{"compound": "Al1 As1 O6 Sn1", "space_group": "P-31c, trigonal", "method": "r2SCAN", "hole mass (in the ab plane) [m_e]": 14, "hole mass (along c) [m_e]": 1.4}
{"compound": "Mn1 N2 W1", "space_group": "Pbcm, orthorhombic", "method": "r2SCAN", "gap slope with pressure [meV/GPa]": 7.2, "computed gap slope with log volume [eV]": -1.91, "computed least direct gap slope with log volume [eV]": 2.38, "log moment slope with log volume": 0.39, "hydrostatic bulk modulus [GPa]": 267}